indium phosphide, As-for-In substitution, charge +1, 1 unpaired electron, no free-carrier scattering by r2SCAN + T-matrix and Boltzmann transport (remark: this method missed its lab check on dopants that give free carriers; the defect's scattering is probably a little low; leaves out scattering by the defect's spin or reorientation) => lattice thermal conductivity at 300 K (1e17 defects/cm³) 63.5 W/(m K), lattice thermal conductivity at 300 K (1e18 defects/cm³) 58.4 W/(m K), lattice thermal conductivity at 300 K (1e19 defects/cm³) 40.4 W/(m K), lattice thermal conductivity at 300 K (1e20 defects/cm³) 19.2 W/(m K), lattice thermal conductivity at 300 K (1e21 defects/cm³) 7.34 W/(m K)
indium gallium zinc oxide (R3m, rhombohedral), Co-for-Ga substitution, ordered model, neutral, 2 unpaired electrons, 1e20 defects/cm³ by r2SCAN + T-matrix and Boltzmann transport (remark: this method missed its lab check; leaves out scattering by the defect's spin or reorientation; the real, disordered material conducts heat much less well) => lattice thermal conductivity at 300 K (along c) 17.1 W/(m K)
3C-silicon carbide (F-43m, cubic), Cr-for-Si substitution, charge +1, 1 unpaired electron, no free-carrier scattering by r2SCAN + T-matrix and Boltzmann transport (remark: this method missed its lab check on dopants that give free carriers; the defect's scattering is probably a little low; leaves out scattering by the defect's spin or reorientation; may not be converged in the phonon mesh) => lattice thermal conductivity at 300 K (1e17 defects/cm³) 504 W/(m K), lattice thermal conductivity at 300 K (1e18 defects/cm³) 496 W/(m K), lattice thermal conductivity at 300 K (1e19 defects/cm³) 438 W/(m K), lattice thermal conductivity at 300 K (1e20 defects/cm³) 281 W/(m K), lattice thermal conductivity at 300 K (1e21 defects/cm³) 136 W/(m K)
wurtzite InN (P63mc), V on In's site, charge +2, no free-carrier scattering, 1e20 defects/cm³, averaged over directions by PBEsol (partly with r2SCAN force constants) + T-matrix and Boltzmann transport (remark: the same calculation in r2SCAN missed its lab check on dopants that give free carriers; the change in the bonds probably reaches beyond the atoms calculated; from a small supercell, whose images affect the defect strongly; the host's gap nearly or wholly closes in this functional) => lattice thermal conductivity at 300 K (with only the defect's mass change) 75.7 W/(m K)
monoclinic gallium oxide, Bi-for-Ga substitution, octahedral Ga site, neutral, 1e20 defects/cm³, averaged over directions by PBEsol (partly with r2SCAN force constants) + T-matrix and Boltzmann transport (remark: the same calculation in r2SCAN missed its lab check) => lattice thermal conductivity at 300 K (free paths limited by boundaries to 20 nm) 4.78 W/(m K), lattice thermal conductivity at 300 K (free paths limited by boundaries to 100 nm) 6.75 W/(m K), lattice thermal conductivity at 300 K (free paths limited by boundaries to 1000 nm) 9.08 W/(m K)
boron nitride (F-43m, cubic), Cl interstitial defect, charge +1, no free-carrier scattering, 1e20 defects/cm³ by r2SCAN + T-matrix and Boltzmann transport (remark: this method missed its lab check on dopants that give free carriers; the defect's scattering is probably a little low; may not be converged in the phonon mesh; rough, as a distortion around the defect is nearly unstable) => lattice thermal conductivity at 300 K (free paths limited by boundaries to 20 nm) 50.2 W/(m K), lattice thermal conductivity at 300 K (free paths limited by boundaries to 100 nm) 109 W/(m K), lattice thermal conductivity at 300 K (free paths limited by boundaries to 1000 nm) 170 W/(m K)
zinc-blende GaP (F-43m), interstitial Al, charge +1, no free-carrier scattering, 1e20 defects/cm³ by HSE06 (partly with r2SCAN force constants) + T-matrix and Boltzmann transport (remark: the same calculation in r2SCAN missed its lab check on dopants that give free carriers; the defect's scattering is probably a little low; may not be converged in the phonon mesh) => lattice thermal conductivity at 300 K (with only the defect's force-constant change, as if it had no mass) 35.1 W/(m K)
magnesium oxide, Re-for-Mg substitution, charge +2, 3 unpaired electrons, no free-carrier scattering, 1e20 defects/cm³ by HSE06 (partly with r2SCAN force constants) + T-matrix and Boltzmann transport (remark: the same calculation in r2SCAN missed its lab check on dopants that give free carriers; the defect's scattering is probably a little low; leaves out scattering by the defect's spin or reorientation) => lattice thermal conductivity at 300 K (free paths limited by boundaries to 20 nm) 15.8 W/(m K), lattice thermal conductivity at 300 K (free paths limited by boundaries to 100 nm) 23.3 W/(m K), lattice thermal conductivity at 300 K (free paths limited by boundaries to 1000 nm) 29.5 W/(m K)